Calculated properties

formation of rearranged NiPr2⁺ from Si2H5(NiPr2) by electron impact in the gas phase (other products: Si2H5 + 2e⁻), parent molecule: (diisopropylamino)disilane by B2GP-PLYP-D3(BJ)//ωB97X-D3(BJ) (remark: not checked against measurements) => 0 K thermochemical limit for the reaction 8.67 eV
Mo adatom on freestanding monolayer 2H-MoS2 under 2% biaxial tensile strain by DFT-HSE06 (remark: the same atoms are lower as another defect; such values missed their lab check) => trap level Et − Ev (+1/0) 1.24 eV, trap depth Ec − Et (+1/0) 0.52 eV, ε(+1/0) vs. vacuum -5.04 eV, trap level Et − Ev (0/−1) 1.87 eV, trap depth Ec − Et (0/−1) -0.12 eV, ε(0/-1) vs. vacuum -4.40 eV
clean NiSi(010) (Pnma setting, b the shortest axis), S atom (bonded to 2 H, and to 2 Ni of the surface) of intact adsorbed H2S, coverage 0.89 × 10¹⁴ cm⁻² by r2SCAN ΔSCF on r2SCAN+rVV10 geometries (remark: its lab check passed, but had no case like this; the thin slab distorts; the surface is metastable, as it has a lower form; at best metastable, as a reacted form is lower; a bond of the surface opens) => S 2p3/2 binding energy (referenced to the Fermi level, calibrated to one measured line) 164.38 eV
amorphous In-Ga-Zn-O (In:Ga:Zn = 3:1:1), O atom (bonded to 2 In, 1 Ga and 1 Zn at 1.87 to 2.27 Å), undefected host, quenched structure no. 3 by DFT-r2SCAN (remark: such values missed their lab check; a learned potential made the glass) => C_Q(¹⁷O) -1.67 MHz, asymmetry parameter η of the electric field gradient tensor 0.77
Si2N2O in the amorphous state, reaction Si-O + HF → Si-F + H-O of one molecule with one Si-O bond, one bond chosen as representative, 1.61 Å long, coordination 3 O + 1 N at the attacked Si and 2 Si at the leaving O, angle at that O 122° by rev-vdW-DF2 on r2SCAN+rVV10 geometries (remark: the same calculation in r2SCAN+rVV10 missed its lab check on reaction energies; a learned potential made the glass; the attacked bond doesn't fully break) => energy change on reaction, starting from the free gas and the gas-free glass (negative when favoured) 0.82 eV
α-cristobalite SiO2(101) with 4.9 Q³ silanols/nm², C atom (in C12H29HfO4; bonded to 3 H and C; one of 8 alike) of reacted Hf(OiPr)4 (turned into C12H29HfO4 (with H from the slab, on O)), coverage 0.61 × 10¹⁴ cm⁻² by r2SCAN ΔSCF on r2SCAN+rVV10 geometries (remark: its lab check passed, but had no case like this; other products may be lower) => C 1s core ionization energy (relative to the vacuum level of the surface with no adsorbate, calibrated using one experimental peak) 289.87 eV
wz-AlN with a cation-site Sc concentration of 25%, Al36Sc12N48 SQS (one configuration), (0001) film strained biaxially by -2%, homogeneous +P to -P or reverse switching through the layered hexagonal structure by r2SCAN+rVV10 (remark: not checked against measurements) => energy barrier to polarisation reversal, ΔEb 438.7 meV per formula unit, end-point energy difference of the switching path (final minus initial) at fixed dopant arrangement 4.2 meV per formula unit
tetragonal Mo2N [I4_1/amd], Si randomly substituted for Mo, 3.1 defects per 100 lattice sites, i.e. 5% of the Mo sublattice by DFT-PBEsol (remark: the perfect host distorts too; even the perfect host changes shape in PBEsol, so it may not keep this structure) => typical dNN(Si–Si) 4.18 Å, typical interatomic distance from silicon to the closest nitrogen atom 1.84 Å, typical interatomic distance from silicon to the closest molybdenum atom 2.50 Å, typical dNN(N–N) 2.76 Å, typical interatomic distance from nitrogen to the closest molybdenum atom 2.08 Å, typical dNN(Mo–Mo) 2.74 Å
RuH2(PF3)2 adspecies on the Al termination of RuAl(100) by optB88-vdW//rev-vdW-DF2 (remark: the same calculation in rev-vdW-DF2 missed its lab check; some starts fell apart, so it may be short-lived) => E_f (vs. Ru(s), HF(g), PH3(g), H2(g)) -7.18 eV
H-transfer step from adsorbed CH3NHCH2 to the Cu(111) surface, CH3NHCH2* → CH3NHCH* + H* by r2SCAN+rVV10//rev-vdW-DF2 (remark: the same calculation in rev-vdW-DF2 missed its lab check) => reaction barrier measured from the adsorbed reactant 1.06 eV
isolated neutral In–Cs atom pair, lowest electronic state obtained, classical binary collision, repulsive part of the potential only, energy in the centre-of-mass frame by scalar-relativistic r2SCAN (remark: not checked against measurements) => transport cross section at 100 eV 5.93 Å², transport cross section at 300 eV 3.72 Å², transport cross section at 1000 eV 2.11 Å², transport cross section at 3000 eV 1.13 Å²
gas-phase dissociative electron attachment e⁻ + RhCp(cod) → Rh(cod) + Cp⁻, cod: 1,5-cyclooctadiene by PBE0-D3(BJ)//ωB97X-D3(BJ) (remark: not checked against measurements) => 0 K thermochemical limit for the reaction 2.14 eV
reaction MoCp(CO)(NO)* → Mo(CO)(NO)* + (Cp)* on Mo(321) by RPBE//rev-vdW-DF2 (remark: this method puts whole depositions too far uphill) => energy change of the surface reaction, each species adsorbed on its own -0.91 eV
antiparallel bilayer of GaS on H-MoTe2 in AbA AccA stacking, stacking notation starts at the bottom, capitals mark anions, common in-plane lattice imposed on the layers by HSE06-D3(BJ) on r2SCAN+rVV10 geometries (remark: not checked against measurements) => ΔV (top vacuum − bottom vacuum) 28.6 mV
gas-phase reaction PdMe2(cod) → PdMe(cod) + Me, cod: 1,5-cyclooctadiene by a collision-limit estimate on CCSD(T)//PBE0-D3(BJ) (remark: not checked against measurements) => upper bound on log10(k∞/s⁻¹) at 200 °C -8.2, upper bound on log10(k∞/s⁻¹) at 300 °C -3.4, upper bound on log10(k∞/s⁻¹) at 400 °C -0.1
Ta2Si [I4/mcm] by RPBE + Boltzmann transport (remark: the same calculation in r2SCAN missed its lab check) => electron mean free path in the a direction at 295 K, as the ρλ product over the electron-phonon resistivity 4.03 nm, c-axis electron mean free path at 295 K, ρλ/ρph 4.79 nm, current-weighted electron mean free path along the a axis at 295 K 4.52 nm, c-axis electron mean free path at 295 K (current-weighted average) 5.45 nm
Hf(NEtMe)4 adsorbed on Ge(100)-(2×1), with one H on each dimer atom, non-dissociative adsorption, θ = 0.39 nm⁻² by HSE06-D3//r2SCAN+rVV10 (remark: not checked against measurements) => adsorbate binding energy Eb (more negative = stronger binding) -0.95 eV
CF2 adsorption complex on OH-covered amorphous InGaZnO4, with 6.9 OH groups/nm², non-dissociative adsorption, θ = 0.86 nm⁻² by r2SCAN+rVV10 (remark: one small patch, and a learned potential made the glass; the surface is metastable, as it has a lower form; a bond of the surface opens) => shortest bond length between an C atom of the adsorbate and an Ga atom of the surface 2.01 Å, shortest bond length between an C atom of the adsorbate and an O atom of the surface 1.38 Å, shortest H···F hydrogen-bond distance (surface O-H donor) 2.00 Å, largest change in C-F bond length on adsorption 0.090 Å
the gas-phase dissociative electron attachment e⁻ + MoO2Cl2(py) → MoOCl2(py)⁻ + O, py: pyridine by B2GP-PLYP-D3(BJ)//ωB97X-D3(BJ) (remark: not checked against measurements) => 0 K thermochemical limit for the reaction 4.53 eV
amorphous MoO3 with 4.1 OH/nm² (model of the native oxide on Mo), reaction O-H* + Hf(NMe2)4 → O-Hf(NMe2)3* + HNMe2 (Hf(NMe2)4 = tetrakis(dimethylamido)hafnium) at a full inhibitor layer of (dimethylamino)trimethylsilane (bound by SiMe3(NMe2) + H* → SiC3H9* + C2H7N; 2.7 per nm²), simulation cell cross-section 1.46 nm² by HSE06-D3(BJ)//r2SCAN+rVV10 (remark: not checked against measurements; a surface atom is drawn up, over an unknown barrier; its electronic state is in doubt; may be too low, as electrons probably enter the slab's coarsely sampled conduction band; one patch of a glass that a learned potential made) => ΔE_rxn (separated reactants → adsorbed products) -1.61 eV, reaction energy between isolated reactants and isolated products -0.87 eV
SiMe3(NHSiMe3) adsorbed on amorphous Si3N4 with 4.3 NH2 and 4.3 NH per nm², coverage 0.86 per nm², intact by ωB97M-V//r2SCAN+rVV10 (remark: not checked against measurements; one small patch, and a learned potential made the glass; the surface is metastable, as it has a lower form) => adsorbate binding energy Eb (more negative = stronger binding) -0.94 eV
rhodium (211) surface with adsorbed OH, cell cross-section 1.07 nm^2 by r2SCAN+rVV10//rev-vdW-DF2 (remark: the slab's lower magnetic state isn't used) => E_form per adsorbate (mean, 0.9 nm⁻², reference states H2O(g), H2(g)) -0.70 eV, E_form per adsorbate (mean, 3.7 nm⁻², reference states H2O(g), H2(g)) -0.57 eV, E_form per adsorbate (mean, 5.6 nm⁻², reference states H2O(g), H2(g)) -0.46 eV, E_form per adsorbate (mean, 7.5 nm⁻², reference states H2O(g), H2(g)) -0.39 eV, E_form per adsorbate (mean, 11.2 nm⁻², reference states H2O(g), H2(g)) -0.30 eV, E_form per adsorbate (mean, 15.0 nm⁻², reference states H2O(g), H2(g)) -0.16 eV
InMe3 adsorbed on hydroxylated monoclinic ZrO2(-111), with 4.5 bridging OH per nm², non-dissociative adsorption, θ = 0.75 nm⁻² by rev-vdW-DF2//r2SCAN+rVV10 (remark: not checked against measurements; a bond of the surface opens) => adsorbate binding energy Eb (more negative = stronger binding) -1.02 eV
C in place of one Al atom in the top plane of the Al/Co-terminated CoAl(110) surface, C relaxes off the site by BEEF-vdW on rescaled rev-vdW-DF2 geometries (remark: the same calculation in rev-vdW-DF2 missed its lab check on pure metals; a host atom moved far off its site) => formation energy of substitutional C at the Al site with respect to CH4(g) − 2 H2(g) and Al(s) 4.13 eV, E_segr from a like site at 4.1 Å depth to this site (negative if exothermic) -0.99 eV
solid Sn(iPr-amd)2, molecular crystal, space group Pbca, 8 formula units per primitive cell by rev-vdW-DF2 (remark: this method missed its lab check on differences between like compounds; melting and decomposition are ignored; this method overstates metal-organics' vapor pressures, on average over tenfold; this functional's sublimation energies depend on the pseudopotentials) => log10 vapour pressure (Pa) at 25 °C -4.5, log10 vapour pressure (Pa) at 100 °C -0.1, log10 vapour pressure (Pa) at 150 °C 1.9, log10 vapour pressure (Pa) at 200 °C 3.5, temperature for a sublimation pressure of 1 Torr 429 K
wurtzite GaN [P63mc], Fe on Ga's site next to interstitial H, charge 0, spin 2, about Cs symmetry, nucleus: Ga with 4 N at 1.92 to 1.96 Å, 3.4 Å from the atom with the most spin by DFT-HSE06 (remark: the isotropic part lacks core polarization) => ⁶⁹Ga isotropic hyperfine coupling 11.8 MHz, ⁶⁹Ga anisotropic hyperfine parameter b (A∥ = a + 2b) 1.13 MHz
monoclinic (P21/c) ZrO2 with Be on 3.12% of the cation sites and compensating vacancies on 1.56% of the O sites, clamped to the polar phase's (001) plane at -2% biaxial strain, in its own lowest orientation, one quasi-random Zr31BeO63 cell by r2SCAN+rVV10 => effective coordination number of Be 3.0, mean Be bond length 1.563 Å, effective coordination number of Zr 6.6, mean Zr bond length 2.123 Å, effective coordination number of O 3.2, mean O bond length 2.094 Å
H-covered Si(100)-p(2×1) with all dimers doubly occupied (one H per dimer Si), C atom (in C2H4O2; bonded to 2 O and C, and to Si of the surface) of reacted acetic acid (inserted into a surface Si-Si bond), coverage 0.85 × 10¹⁴ cm⁻² by PBEsol ΔSCF on r2SCAN+rVV10 geometries (remark: not checked against measurements; other products may be lower) => C 1s XPS chemical shift referenced to the C atom bonded to C and 2 O in the free AcOH molecule -3.16 eV
gas-phase reaction TaF2Cl3 → TaF2Cl2 + Cl by ωB97M-V//PBE0-D3(BJ) => bond dissociation enthalpy at 298 K 382.0 kJ mol⁻¹, ΔrG (298 K, 1 bar) 337 kJ mol⁻¹, ΔrG (500 K, 1 bar) 305 kJ mol⁻¹, ΔrG (700 K, 1 bar) 274 kJ mol⁻¹
hydroxylated α-Al2O3(0001), with 15.3 bridging OH per nm², reaction Ru(chd)(CO)3 → Ru(chd)(CO)2* + CO (neutral ligand's displacement; chd = 1,3-cyclohexadiene), 1.37 nm² cell by RPBE//r2SCAN+rVV10 (remark: not checked against measurements; a higher saddle may lie on the way; a lower path may exist; the saddle may be that of another motion) => ΔE‡ (from the adsorbed state) 2.41 eV, ETS relative to separated reactants 2.67 eV, ΔE‡_rev (adsorbed products) 0.28 eV, max(Ej − Ei) over all states i and later states j of the reaction path, including the desorbed state 2.67 eV
HF-adsorbed GaAs(110) (surface density 8.9 HF nm⁻², no preadsorbed species), 1.35 nm^2 surface supercell by r2SCAN+rVV10 => avg. Bader partial charge prior to modification, surface Ga binding 1 added F 0.68 e, mean Bader charge of surface Ga bonded to 1 added F, after modification 1.04 e, pre-modification average Ga–As back-bond distance (bonds that remain unbroken) at surface Ga sites that bind 1 added F 2.416 Å, mean d(Ga–As) of intact back bonds, post-modification, surface Ga with 1 added F 2.431 Å
bare CoSi2(111), ending in a Si-Co-Si trilayer, C atom (bonded to 2 H, O and C) of intact adsorbed EtOH, coverage 0.91 per nm² by r2SCAN on r2SCAN+rVV10 geometries => Q_Bader of C (ground state) 0.41 e, Bader charge of C with the core hole (hole charge included) -0.69 e, change in adsorbate Bader electron population from the ground state to the core-hole state (overestimates electron transfer) 0.48